First-principles data

a film of LaZn5 (10-10) on InGaP2 (112) [zincblende (110)] was studied in r²SCAN+rVV10 with HSE06 band edges (remark: this method failed a lab check: a barrier's change between two metals on one substrate), where its n-type SBH equals 0.692 eV and its p-type SBH equals 1.09 eV. Within r²SCAN+rVV10 with HSE06 band edges, Pm-3m TiIr3(111) on P-31m SrSb2O6(11-20) (remark: this method failed a lab check: a barrier's change between two metals on one substrate) is found to have an n-type SBH of 0.707 eV and a p-type SBH of 4.15 eV. a film of Al (111) on BaSnF6 (11-20) was studied in r²SCAN+rVV10 with HSE06 band edges (remark: this method failed a lab check: a barrier's change between two metals on one substrate), where its n-type SBH equals 0.340 eV and its p-type SBH equals 7.41 eV. an Al/SiGe (110) Schottky junction was studied in r²SCAN with HSE06 band edges, where its n-type SBH equals 0.813 eV and its p-type SBH equals 0.222 eV. a film of In (001) on AlGaN2 (100) [wurtzite (11-20)], coincidence cell 2 was studied in r²SCAN+rVV10 with HSE06 band edges (remark: this method failed a lab check: a barrier's change between two metals on one substrate), where its n-type SBH equals 1.76 eV and its p-type SBH equals 2.63 eV. a film of InTe (100) on tetragonal ZrO2 (100), coincidence cell 3 was studied in r²SCAN+rVV10 with HSE06 band edges (remark: this method failed a lab check: a barrier's change between two metals on one substrate), where its n-type SBH equals 1.68 eV and its p-type SBH equals 4.01 eV. Within r²SCAN+rVV10 with HSE06 band edges, 1L-PtTe2 supported on NiSi2 (110) (remark: this method failed a lab check: a barrier's change between two contacts, against spectra) is found to have an n-type SBH of 0.817 eV and a p-type SBH of -0.166 eV. Within r²SCAN+rVV10 with HSE06 band edges, monolayer PtSe2 on ZrSiS (remark: this method failed a lab check: a barrier's change between two contacts, against spectra) is found to have an n-type SBH of 0.827 eV and a p-type SBH of 0.914 eV.